Calculated properties

Crystal; System; Method; Remark; Result
gaseous RuH(CH2CHCH2)2(OH); -; ωB97X-D3(BJ); -; permanent electric dipole moment (μ) 2.86 D
gaseous MnCp(CO)(NH3); name: ammine(carbonyl)(cyclopentadienyl)manganese; ωB97M-V without VV10//ωB97X-D3(BJ); a ground state's spin is unsure; magnitude of the dipole moment 5.59 D
gaseous W(C5H4tBu)2Cl2; from the crystal with space group P21, hypothetical packing copied from the Mo analogue; rev-vdW-DF2; -; "net dipole moment 6.47 D; minimum harmonic wave number 36 cm⁻¹; W-Cl bond length (avg.) 2.457 Å; W-C bond length (avg.) 2.320 Å"